DFT results

formula, space group, method, remark, result
tetragonal RhPdAl2, "P4/mmm, No. 123", DFT (r2SCAN), -, modulus of rigidity 72.0 GPa; Young's modulus of elasticity 192 GPa; Poisson's ratio ν 0.33; crystallographic density Dx 7.96 g cm⁻³; K 189 GPa; universal elastic anisotropy index 1.9
monoclinic Ca2MnGe2, "C2/m, No. 12", DFT (r2SCAN), -, bulk elastic modulus 55 GPa
orthorhombic Ti6AlGe3, "Cmcm, No. 63", DFT (r2SCAN), -, Vzz(Al) -1.73 ×10²¹ V/m²; asymmetry parameter η of the Al EFG tensor 0.45; magnitude of e²qQ/h at the Al site 6.13 MHz; highest ν_NQR(Al) 1.77 MHz
Sr2CaPd7B2, R-3m, DFT (r2SCAN), -, σ_abs/V for a small spherical nanoparticle in water at λ = 400–700 nm 21 μm²/μm³; σ_abs/V for a small spherical nanoparticle in water at λ = 700–1350 nm 6.3 μm²/μm³
C2H2N4O3, P21/c, r2SCAN+rVV10 shifted to the HSE06 gap, -, direct-transition absorption onset at α = 1 × 10⁴ cm⁻¹ 3.27 eV; calculated absorption threshold measured from the band-gap energy 0.01 eV; direct-transition absorption onset at α = 10 × 10⁴ cm⁻¹ 3.33 eV; 589 nm absorption coefficient due to k-conserving transitions 0.00 per μm; maximum theoretical PV efficiency for a 0.5-micrometer-thick absorber (direct absorption only) 2.3 %
V2Ni3Ru3, Pmmm, DFT (r2SCAN), -, calculated band gap Eg 0.00 eV
tetragonal BaZn2Al2, "I4/mmm, No. 139", DFT (r2SCAN), -, Fermi-level density of states 0.39 per eV per atom
orthorhombic Zr2Ni2Ga, "Immm, No. 71", DFT (r2SCAN), -, energy width ΔE of the hyperbolic window 0.00 eV; absorptive part ε2 of the interband dielectric function averaged from 800 to 2500 nm 45
LaCu4Zn, F-43m, DFT (r2SCAN), -, Fermi-level density of states 0.53 per eV per atom
tetragonal V2CrFe, "P4/mmm, No. 123", DFT (r2SCAN), -, avg. spin mag. moment per V (own + induced) 1.62 μ_B; avg. spin mag. moment per Cr (own + induced) 1.78 μ_B; avg. spin mag. moment per Fe (own + induced) 2.03 μ_B
tetragonal Ta2Ni9Zn, "P4/mmm, No. 123", DFT (r2SCAN), -, imaginary dielectric function ε2 (interband only) at 3 eV 22; imaginary dielectric function ε2 (interband only) at 5 eV 8.2
orthorhombic CsTlZnF6, "Imma, No. 74", r2SCAN + spin-orbit coupling, -, electronic band gap at the r2SCAN+SOC level 2.11 eV
tetragonal ZrTi2Nb, "P4/mmm, No. 123", DFT (r2SCAN), -, unscreened Drude plasma frequency ħω_p 3.68 eV; smallest principal Drude plasma energy ħω_p 3.26 eV; lowest-energy plasmon 9.53 eV; quasi-static Q_LSPR (−ε1/ε2) at 633 nm 0.14; αs (opaque sample) 40 %; luminous transmittance of a 10 nm thick film 26 %
tetragonal Y3Cu2Al, "P4/mmm, No. 123", DFT (r2SCAN), -, Y 4d orbital occupancy per atom 2.2; Y 4d-band center vs. EF (occupied states) -1.98 eV; Cu 3d orbital occupancy per atom 9.7; Cu 3d-band center vs. EF (occupied states) -3.16 eV; Al 3p orbital occupancy per atom 2.3; Al 3p-band center vs. EF (occupied states) -1.99 eV
triclinic ZnVSF5, "P-1, No. 2", hybrid DFT (HSE06), -, max. abs. magnetic moment per V atom (within atomic spheres) 1.51 μ_B; max. abs. magnetic moment per S atom (within atomic spheres) 0.23 μ_B
tetragonal V2CrZn, "P4/mmm, No. 123", DFT (r2SCAN), -, unscreened Drude plasma frequency ħω_p 2.26 eV; smallest principal Drude plasma energy ħω_p 1.80 eV; lowest-energy plasmon 16.51 eV; αs (opaque sample) 39 %; luminous transmittance of a 10 nm thick film 13 %; energy width ΔE of the hyperbolic window 0.00 eV
tetragonal Sr2Ir4ZnGa3, "P-4m2, No. 115", DFT (r2SCAN), "metallic, and in good metals electrons carry most of the heat", K/G 2.96; speed of sound (longitudinal) 4.08 km/s; transverse sound velocity 1.97 km/s; Debye-averaged speed of sound 2.21 km/s; Debye temperature θD 247 K; minimum lattice thermal conductivity 0.63 W/(m·K)
triclinic La20Cu9O40, "P-1, No. 2", DFT (r2SCAN), -, electron effective mass along a direction 4° from [110] 2.9 m0; electron effective mass along a direction 5° from [101] 4.5 m0
Ca2Pd3Pt, R-3m, DFT (r2SCAN), -, R(450 nm) 48 %; R(550 nm) 55 %; R(633 nm) 64 %; R(650 nm) 66 %
monoclinic NiRuSe4, "P21/c, No. 14", DFT (r2SCAN), -, K/G 1.41; speed of sound (longitudinal) 5.31 km/s; transverse sound velocity 3.20 km/s; Debye-averaged speed of sound 3.54 km/s; Debye temperature θD 402 K; minimum lattice thermal conductivity 0.95 W/(m·K)
monoclinic Tl2CePuS4, "P2/m, No. 10", r2SCAN+rVV10, -, effective mass of electrons 7.90 m0
LaNi3ZnAl, P2/m, DFT (r2SCAN), -, real permittivity ε′ at 633 nm -6.3; imaginary part of the dielectric function at 633 nm 17
trigonal Hf2MnZn6, "P-3m1, No. 164", DFT (r2SCAN), -, hafnium 5d density of states at the Fermi energy per eV per hafnium atom 1.33; manganese 3d density of states at the Fermi energy per eV per manganese atom 0.60; zinc 3d density of states at the Fermi energy per eV per zinc atom 0.016
trigonal CsCrSnCl6, "P312, No. 149", hybrid DFT (HSE06), -, max. abs. magnetic moment per Cr atom (within atomic spheres) 2.76 μ_B
orthorhombic CaRu2GaC, "Cmcm, No. 63", DFT (r2SCAN), -, imaginary dielectric function ε2 (interband only) at 0.5 eV 52; imaginary dielectric function ε2 (interband only) at 0.75 eV 42; imaginary dielectric function ε2 (interband only) at 1 eV 39; imaginary dielectric function ε2 (interband only) at 1.25 eV 39; imaginary dielectric function ε2 (interband only) at 1.5 eV 27; imaginary dielectric function ε2 (interband only) at 2 eV 17
tetragonal CaNiPtSi2, "I-4m2, No. 119", DFT (r2SCAN), -, ħω_p 4.95 eV; Fermi-surface rms average of vF 5.32 ×10⁵ m/s; ρ0λ product 11.3 ×10⁻¹⁶ Ω m²; lowest Drude plasma frequency 4.88 eV; highest plasma frequency ωp in any direction 4.99 eV; electrical resistivity times electron mean free path (ρ·λ) for transport along the best axis 10.4 ×10⁻¹⁶ Ω m²
monoclinic SnWO4, "P21/c, No. 14", DFT (r2SCAN), -, me* (2° from c*) 2.1 m0; electron effective mass along b 3.4 m0; electron effective mass along a direction 2° from [100] 5.5 m0
trigonal YSc3Ni8, "P3m1, No. 156", DFT (r2SCAN), -, average Y Bader charge 1.50 e; average Sc Bader charge 1.49 e; average Ni Bader charge -0.75 e
monoclinic FeNi4Pd, "C2/m, No. 12", DFT (r2SCAN), -, Ni–Ni nearest-neighbor distance 2.46 Å; distance between the nearest iron and nickel atoms 2.49 Å; distance between the nearest nickel and palladium atoms 2.55 Å
cubic LaYCuZn, "F-43m, No. 216", DFT (r2SCAN), -, wavelength of the dip in R(λ) 510 nm; reflectivity at the dip 41 %
monoclinic Fe6NiGe, "C2/m, No. 12", r2SCAN + spin-orbit coupling, -, MAE density 0.56 MJ/m³; magnetic anisotropy ΔE 0.047 meV per magnetic atom; anisotropy field 0.67 T; magnetic hardness parameter κ 0.40; upper bound on (BH)_max 761 kJ/m³; spin magnetization μ₀M 2.10 T
tetragonal MnPd5In4, "P4/mmm, No. 123", DFT (r2SCAN), -, volume per atom 16.9 Å3/atom